Hf2TeSe5 in Pm by r2SCAN+D3(BJ) -> D(E) averaged from about 0.4 eV below to about 0.4 eV above EF 0.096 states/eV per atom, Hill shear modulus 19.39 GPa, isotropic Young's modulus in the Voigt–Reuss–Hill (VRH) scheme 48.68 GPa, highest phonon frequency at q = 0 for the cell used in the calculation 277.9 cm⁻¹, energy relative to the composition-weighted average of HfTe3 and HfSe3 in their P-1 forms -5.512 meV per atom, ν_VRH 0.255
TiRu2NiAl2 in P4mm, Mo substituting for Ti, 1 in 4 by OFR2 -> D(E) averaged from about 0.4 eV below to about 0.4 eV above EF 0.558 states/eV per atom
SnGe4Si9 in R3m by r2SCAN -> D(E) averaged from about 0.4 eV below to about 0.4 eV above EF 0.066 states/eV per atom
TaW3Se6Te2 in Pmm2, Bi at the Se position (Bi_Se) (site 1 of 3), 8.33% Bi by r2SCAN+D3(BJ) -> D(E) averaged from about 0.4 eV below to about 0.4 eV above EF 0.410 states/eV per atom